First-principles data

Sr11Cd6Sb12 [C2/m]; r2SCAN+rVV10; ⟨V_Bader⟩(Sr) 21.0 Å^3; ⟨V_Bader⟩(Cd) 24.9 Å^3; ⟨V_Bader⟩(Sb) 46.1 Å^3
Hf4NiRu3 [Pmmm]; r²SCAN; ⟨V_Bader⟩(Hf) 13.2 Å^3; ⟨V_Bader⟩(Ni) 16.9 Å^3; ⟨V_Bader⟩(Ru) 21.2 Å^3
Ba2PdBi5 [I4mm]; r2SCAN+rVV10; ⟨V_Bader⟩(Ba) 28.8 Å^3; ⟨V_Bader⟩(Pd) 27.9 Å^3; ⟨V_Bader⟩(Bi) 37.5 Å^3
Ba4Re6O19 [I23]; r²SCAN; ⟨V_Bader⟩(Ba) 24.1 Å^3; ⟨V_Bader⟩(Re) 10.0 Å^3; ⟨V_Bader⟩(O) 13.3 Å^3
Rb2UTe3O12 [R-3m]; r²SCAN; ⟨V_Bader⟩(Rb) 30.1 Å^3; ⟨V_Bader⟩(U) 15.6 Å^3; ⟨V_Bader⟩(Te) 9.1 Å^3; ⟨V_Bader⟩(O) 15.8 Å^3
CsUO3Cl [P21/m]; r²SCAN; ⟨V_Bader⟩(Cs) 36.5 Å^3; ⟨V_Bader⟩(U) 15.3 Å^3; ⟨V_Bader⟩(O) 16.6 Å^3; ⟨V_Bader⟩(Cl) 33.4 Å^3
Ca3Cu2Ag4 [C2/m]; r²SCAN; ⟨V_Bader⟩(Ca) 14.5 Å^3; ⟨V_Bader⟩(Cu) 22.1 Å^3; ⟨V_Bader⟩(Ag) 26.8 Å^3
ordered W0.5Mo0.5S2 [Cmm2]; r2SCAN+rVV10; ⟨V_Bader⟩(W) 12.7 Å^3; ⟨V_Bader⟩(Mo) 12.3 Å^3; ⟨V_Bader⟩(S) 21.3 Å^3
Pd8PtTe2 [C2/m]; r²SCAN; ⟨V_Bader⟩(Pd) 15.8 Å^3; ⟨V_Bader⟩(Pt) 17.8 Å^3; ⟨V_Bader⟩(Te) 19.9 Å^3
Cs2RuCl5F [I4mm]; r2SCAN+rVV10; ⟨V_Bader⟩(Cs) 35.6 Å^3; ⟨V_Bader⟩(Ru) 12.1 Å^3; ⟨V_Bader⟩(Cl) 29.5 Å^3; ⟨V_Bader⟩(F) 17.9 Å^3
Cs2NaTlBr6 [Fm-3m]; r2SCAN+rVV10; ⟨V_Bader⟩(Cs) 40.5 Å^3; ⟨V_Bader⟩(Na) 8.9 Å^3; ⟨V_Bader⟩(Tl) 18.8 Å^3; ⟨V_Bader⟩(Br) 39.8 Å^3
Sr2LaAu2 [P4/mbm]; r²SCAN; ⟨V_Bader⟩(Sr) 21.3 Å^3; ⟨V_Bader⟩(La) 36.1 Å^3; ⟨V_Bader⟩(Au) 38.8 Å^3
Rb3Pa3HfSe8 [R-3m]; r2SCAN+rVV10; ⟨V_Bader⟩(Rb) 28.2 Å^3; ⟨V_Bader⟩(Pa) 22.6 Å^3; ⟨V_Bader⟩(Hf) 14.1 Å^3; ⟨V_Bader⟩(Se) 35.8 Å^3
C20H28Cd3N2O20 [P-1]; r2SCAN+rVV10; ⟨V_Bader⟩(N) 11.2 Å^3; ⟨V_Bader⟩(H) 3.2 Å^3; ⟨V_Bader⟩(Cd) 14.5 Å^3; ⟨V_Bader⟩(C) 8.3 Å^3; ⟨V_Bader⟩(O) 16.5 Å^3
ordered La4Sn0.5Ge2.5 [I-4]; r²SCAN; ⟨V_Bader⟩(La) 25.3 Å^3; ⟨V_Bader⟩(Sn) 41.4 Å^3; ⟨V_Bader⟩(Ge) 36.4 Å^3
Rb2CdNp2Se6 [C2/m]; r2SCAN+rVV10; ⟨V_Bader⟩(Rb) 29.2 Å^3; ⟨V_Bader⟩(Cd) 18.7 Å^3; ⟨V_Bader⟩(Np) 20.3 Å^3; ⟨V_Bader⟩(Se) 37.3 Å^3
Al2P4S13 [P-1]; r2SCAN+rVV10; ⟨V_Bader⟩(Al) 4.7 Å^3; ⟨V_Bader⟩(P) 10.1 Å^3; ⟨V_Bader⟩(S) 29.5 Å^3
PdTi6N4 [Cmcm]; r²SCAN; ⟨V_Bader⟩(Pd) 23.2 Å^3; ⟨V_Bader⟩(Ti) 9.2 Å^3; ⟨V_Bader⟩(N) 11.7 Å^3
Tl2(C2H2O4)(C2O4) [P21/c]; r2SCAN+rVV10; ⟨V_Bader⟩(Tl) 27.4 Å^3; ⟨V_Bader⟩(H) 1.2 Å^3; ⟨V_Bader⟩(C) 4.4 Å^3; ⟨V_Bader⟩(O) 15.0 Å^3
SrAuAl2 [Cmcm]; r²SCAN; ⟨V_Bader⟩(Sr) 18.8 Å^3; ⟨V_Bader⟩(Au) 36.0 Å^3; ⟨V_Bader⟩(Al) 17.8 Å^3
BaPd2P3 [P21/c]; r²SCAN; ⟨V_Bader⟩(Ba) 28.6 Å^3; ⟨V_Bader⟩(Pd) 22.6 Å^3; ⟨V_Bader⟩(P) 20.7 Å^3
ScMgRhIr [F-43m]; r²SCAN; ⟨V_Bader⟩(Sc) 9.5 Å^3; ⟨V_Bader⟩(Mg) 5.1 Å^3; ⟨V_Bader⟩(Rh) 21.9 Å^3; ⟨V_Bader⟩(Ir) 26.1 Å^3
TlFe2Cl8 [C2/m]; r2SCAN+U+rVV10; ⟨V_Bader⟩(Tl) 22.8 Å^3; ⟨V_Bader⟩(Fe) 11.3 Å^3; ⟨V_Bader⟩(Cl) 32.1 Å^3
CaCuSn2 [P21/m]; r²SCAN; ⟨V_Bader⟩(Ca) 15.5 Å^3; ⟨V_Bader⟩(Cu) 18.6 Å^3; ⟨V_Bader⟩(Sn) 30.8 Å^3